First-principles data

With DD-r2SCANH with spin-orbit coupling, we obtain for Ba(SCN)2 (space group C2/c, no. 15) a calculated bandgap energy of 6.56 eV.
With r2SCAN+D4, we obtain for HfBr2F2 (space group I4/mmm, no. 139) an atomic volume of 26.5 A^3/atom.
Calculations on ThCSb (space group P4/nmm) with r2SCAN+rVV10 yield a D_calc of 8.19 g/cm3, a decomposition energy (negative if stable) of 562 meV atom⁻¹, a cohesive energy of 5.82 eV atom⁻¹ and a total DOS at the Fermi energy of 0.66 per eV per atom.
With r2SCAN+D4, we obtain for MoAsTe (space group R-3m, no. 166) a calculated bandgap energy of 0.76 eV.